Computed values

Task: estimate the HSE06@PBE result for InGaSe2 in R3m.
Answer: calculated band gap 0.96 eV

Q: What does DFT (LDA) give for orthorhombic NbTiO₄ (010) in Cmmm (13.4 Å film)?
A: The calculated band gap is 0.00 eV.

Task: estimate the PBE+D3(BJ) result for NiAs-type CuSn.
Answer: calculated band gap 0.00 eV

Task: estimate the DFT-PBE result for tetragonal ReCaBa₂S₆ in I4/m.
Answer: calculated band gap 0.00 eV

Task: estimate the DFT-PBEsol result for the (010) surface of SrGa2Al2 in C2/m (4.4 Å film).
Answer: calculated band gap 0.00 eV

Q: What does r2SCAN+D3(BJ) give for tetragonal ordered Cd₀.₂Hg₀.₈Se (100) in I4̄m2 (8.9 Å film)?
A: The calculated band gap is 0.89 eV.

Q: What does DFT-PBE give for monoclinic Ga₃AlAs₂Bi₂ in Cm?
A: The calculated band gap is 0.00 eV.

In the lab, bulk SiO2 (α-quartz, P3121) shows a band gap of 8.9 eV.
Q: What does DFT-HSE06 give for a (110) slab of orthorhombic tridymite (silicon dioxide) in C222₁ (4.4 Å film)?
A: The calculated band gap is 7.26 eV.

Task: estimate the DFT-r2SCAN result for rhombohedral yttrium orthoaluminate in R3̄c.
Answer: calculated band gap 5.72 eV

Q: What does DFT-PBEsol give for Si2N2O in Cmc21?
A: The calculated band gap is 4.94 eV.

Q: What does PW91 give for the (11-20) surface of GeSi3 in R3m (9.7 Å film, hydrogen-capped)?
A: The calculated band gap is 1.04 eV.

In experiments on Al2O3 (R-3c), the band gap is 8.8 eV (α, 300 K).
Task: estimate the DFT-PBE result for alpha-Al2O3 in R-3c.
Answer: calculated band gap 5.84 eV